When the NaCl-type LiI (110) surface (8.4 Å thick film) is calculated with MS-PBEl, the electron affinity (EA) is 1.66 eV. In experiments on LiI (Fm-3m), the electron affinity is 1.4 eV.